DFT results

When interstitial P in aluminium (Fm$\bar{3}$m) (preferred site, P adjacent to 6 Al, host Al shifted off lattice positions, P from PH$_{3}$ with H$_{2}$ evolution) is calculated with PBEsol on rescaled r2SCAN geometries (remark: not checked against measurements), the E$_{sol}$ (no ZPE) is 2.12 eV and the ZPE-corrected solution energy (ZPE from r2SCAN) is 1.94 eV.
When interstitial Br in dititanium nitride (P4$_{2}$/mnm) (Br at its most stable position, relative to Br$_{2}$ gas) is calculated with PBEsol on rescaled r2SCAN geometries (remark: not checked against measurements), the E$_{sol}$ (no ZPE) is 3.52 eV and the ZPE-corrected solution energy (ZPE from r2SCAN) is 3.56 eV.
When In on N's site in ZrN (Fm-3m) is calculated with r²SCAN (remark: not checked against measurements), the In impurity formation energy, referenced to bulk In and N$_{2}$ is 10.45 eV.
When a substitutional Li impurity at the Ni site in Ni$_{2}$Al$_{3}$ (P$\bar{3}$m1) (element-rich limits at μ$_{i}$ = μ$_{i}$(pure element) or where a vacancy formation energy reaches zero, other compounds neglected) is calculated with PBEsol on r2SCAN geometries (remark: not checked against measurements), the solution energy of Li under Ni-rich conditions, relative to bulk Li is 1.61 eV and the solution energy of Li under Al-rich conditions, relative to bulk Li is 0.06 eV.
We ran PBEsol on r2SCAN geometries on a substitutional Y impurity at the Si site in titanium monosilicide (Pnma) (element-rich limits at μ$_{i}$ = μ$_{i}$(pure element) or where a vacancy formation energy reaches zero, other compounds neglected) (remark: not checked against measurements) and found that its solution energy of Y under Ti-rich conditions, relative to bulk Y is 2.89 eV and its solution energy of Y under Si-rich conditions, relative to bulk Y is 4.60 eV.
When one S atom captured by the Si monovacancy in trinickel silicide (Pm$\bar{3}$m) (vacancy creation plus S insertion beside 12 Ni, H$_{2}$S dissociating to supply S and give off H$_{2}$, removed Si at the pure element's chemical potential) is calculated with r²SCAN (remark: not checked against measurements), the E$_{sol}$ (no ZPE) is 2.68 eV and the dissolution energy including zero-point vibrational energy is 2.56 eV.
We ran RPBE on rescaled r2SCAN geometries on Cl trapped at a vacancy in Hf (P63/mmc) (Cl next to 5 Hf, including the vacancy's formation, Cl taken from Cl2 gas) (remark: not checked against measurements) and found that its E$_{sol}$ (no ZPE) is 1.04 eV and its ZPE-corrected solution energy (ZPE from r2SCAN) is 1.08 eV.
When a substitutional In impurity at the C site in tantalum(IV) carbide (Fm$\bar{3}$m) (element-rich limits at μ$_{i}$ = μ$_{i}$(pure element) or where a vacancy formation energy reaches zero, other compounds neglected) is calculated with r²SCAN (remark: not checked against measurements), the solution energy of In under Ta-rich conditions, relative to bulk In is 7.99 eV and the solution energy of In under C-rich conditions, relative to bulk In is 8.62 eV.
When an In atom inserted into amorphous HfO$_{2}$ (defect charge +1, E$_{F}$ at mid-gap, mean over cells (lowest-energy site in each)) is calculated with HSE06 on r2SCAN geometries (remark: not checked against measurements; a learned potential made the glass), the solution energy (atomic In reference) is -1.08 eV.
When a substitutional Ag impurity at the N site in Nb$_{4}$N$_{3}$ (I4/mmm) (most favorable crystallographically distinct site, rich conditions limited only by the pure elements or spontaneous vacancies, no other intermetallics or compounds included) is calculated with PBEsol on r2SCAN geometries (remark: not checked against measurements), the solution energy of Ag under Nb-rich conditions, relative to bulk Ag is 5.99 eV and the solution energy of Ag under N-rich conditions, relative to bulk Ag is 8.70 eV.
We ran r²SCAN on Rh on N's site in Ta2N (P-31m) (the lowest of the inequivalent sites) (remark: not checked against measurements) and found that its Rh impurity formation energy, referenced to bulk Rh and N$_{2}$ is 6.91 eV.
We ran optB86b-vdW on r2SCAN geometries on a substitutional Sb impurity at the N site in Ti$_{2}$CN (I4$_{1}$/amd) (chemically ordered alloy) (remark: not checked against measurements) and found that its Sb impurity formation energy, referenced to bulk Sb and N$_{2}$ is 9.69 eV.
When a substitutional Y impurity at the Ta site in tantalum(III) nitride (P$\bar{6}$2m) (energetically preferred site among the inequivalent ones) is calculated with optB86b-vdW on r2SCAN geometries (remark: not checked against measurements; may not be converged with the cell's size), the defect formation energy of dissolved Y, chemical potentials fixed by bulk Y and bulk Ta is -0.63 eV.
We ran r2SCAN+rVV10 on rescaled r2SCAN geometries on interstitial F in molybdenum monocarbide (P$\bar{6}$m2) (lowest-energy site, F referenced to HF with H$_{2}$ as by-product) (remark: not checked against measurements) and found that its E$_{sol}$ (no ZPE) is 4.74 eV and its ZPE-corrected solution energy (ZPE from r2SCAN) is 4.74 eV.
We ran PBEsol on rescaled r2SCAN geometries on interstitial O in hafnium diboride (P6/mmm) (most favorable site, O 1-fold coordinated to B, μ_O referenced to H$_{2}$O consumed and H$_{2}$ formed) (remark: not checked against measurements) and found that its E$_{sol}$ (no ZPE) is 4.49 eV and its ZPE-corrected solution energy (ZPE from r2SCAN) is 4.33 eV.
When a substitutional Rh impurity at the Ir site in iridium monosilicide (Pnma) is calculated with RPBE on r2SCAN geometries (remark: not checked against measurements), the defect formation energy of dissolved Rh, chemical potentials fixed by bulk Rh and bulk Ir is -0.30 eV.
We ran RPBE on r2SCAN geometries on a substitutional Pt impurity at the Si site in ruthenium monosilicide (Pm$\bar{3}$m) (remark: not checked against measurements) and found that its defect formation energy of dissolved Pt, chemical potentials fixed by bulk Pt and bulk Si is 2.18 eV.
We ran optB86b-vdW on r2SCAN geometries on a substitutional vanadium impurity at the Zr site in zirconium boride (P6/mmm) (remark: not checked against measurements; may not be converged with the cell's size) and found that its defect formation energy of dissolved V, chemical potentials fixed by bulk V and bulk Zr is 1.89 eV.
When one H2 molecule in glassy As$_{2}$Se$_{3}$ (most stable site in a single supercell, center 2.9 Å from the nearest unperturbed host atom, shortest guest–host distance d(H–Se) = 2.87 Å) is calculated with r2SCAN on r2SCAN+rVV10 geometries (remark: not checked against measurements; a learned potential made the glass), the ΔE$_{sol}$ (free gas → dissolved state, negative if exothermic) is 0.04 eV.
When N bound to a monovacancy in osmium (P6$_{3}$/mmc) (N coordinated by 3 Os, vacancy formation energy included, N referenced to gas-phase N$_{2}$) is calculated with RPBE on rescaled r2SCAN geometries (remark: not checked against measurements), the E$_{sol}$ (no ZPE) is 4.51 eV and the ZPE-corrected solution energy (ZPE from r2SCAN) is 4.54 eV.
We ran RPBE on r2SCAN geometries on a substitutional W impurity at the Si site in zirconium disilicide (Cmcm) (energetically preferred site among the inequivalent ones) (remark: not checked against measurements) and found that its defect formation energy of dissolved W, chemical potentials fixed by bulk W and bulk Si is 2.29 eV.
We ran r2SCAN+rVV10 on rescaled r2SCAN geometries on N trapped at a vacancy of O in RuO2 (P42/mnm) (N next to 3 Ru, including the vacancy's formation, N taken from N2 gas, removed O referred to the pure element) (remark: not checked against measurements; run without spin, though r2SCAN would give the crystal moments) and found that its E$_{sol}$ (no ZPE) is 2.46 eV and its ZPE-corrected solution energy (ZPE from r2SCAN) is 2.49 eV.
We ran r²SCAN on an Y atom inserted into amorphous Ru$_{37}$Ta$_{37}$N$_{26}$ (geometry-optimized from the largest cavities, site average) (remark: not checked against measurements; a learned potential made the glass) and found that its insertion energy relative to bulk Y is -0.66 eV.
We ran PBEsol on r2SCAN geometries on an added V atom in a-Ru$_{50}$Ti$_{50}$ (geometry-optimized from the largest cavities, site average) (remark: not checked against measurements; a learned potential made the glass) and found that its insertion energy relative to bulk V is 0.13 eV.